Simulation summary

RPBE-D3//r2SCAN+rVV10 gives RuCpEt(CO)2 adsorbed on amorphous SiO2 with 4.1 F per nm² (coverage 0.69 per nm², intact) (remark: not checked against measurements; one small patch, and a learned potential made the glass; the surface is metastable, as it has a lower form) an E$_{ads}$ (negative for stable adsorption) of -0.73 eV.
rev-vdW-DF2//r2SCAN+rVV10 gives the reaction Hf(NMe2)4 → C8H23HfN4* + H* (by C-H scission; Hf(NMe2)4 = tetrakis(dimethylamido)hafnium) at a full inhibitor layer of ethanol (bound by EtOH → C2H5O* + ½ H2; 4.2 per nm²) on bare Pt(111) surface (lateral cell area: 1.67 nm²) (remark: not checked against measurements; the reference layer relaxed to a lower form) a reaction energy from the separated reactants to the adsorbed products of -0.93 eV.
CCSD(T)//ωB97X-D3(BJ) predicts that the gas-phase electron-impact dissociative ionization e + CoCl(OH) → Co(OH)⁺ + Cl + 2e (remark: not checked against measurements) has a thermochemical onset at 0 K of 12.53 eV.
LAK + Boltzmann transport with a constant mean free path gives HfRuSi (Ima2) (r²SCAN meta-GGA geometry, axes labelled b, a, c from longest to shortest) (remark: the same calculation in r2SCAN missed its lab check; so anisotropic that a polycrystal's value can lie far from the mean) an ordinary Hall effect (OHE) coefficient in a weak a-axis magnetic field at 295 K (negative for electrons) of 14.0 ×10⁻¹⁰ m³/C, a low-field ordinary Hall constant at 295 K for a field applied along the b direction (positive if hole-like) of 4.83 ×10⁻¹⁰ m³/C, an ordinary weak-field Hall coefficient at 295 K with the field along the c axis (negative for electron-like carriers) of -3.25 ×10⁻¹⁰ m³/C and an ordinary R$_{H}$ at 295 K (low-field limit, directional average, negative if electron-like) of 5.20 ×10⁻¹⁰ m³/C.